DFT results

| crystal | space group | case | theory | formation energy E_f [eV] |
|---|---|---|---|---|
| Ba2Mg4Sn3Sb | P-4m2, No. 115 | neutral Sn self-interstitial, 40-atom supercell, referenced to the pure elements | SevenNet-l3i5 (machine-learned potential) | 1.50 |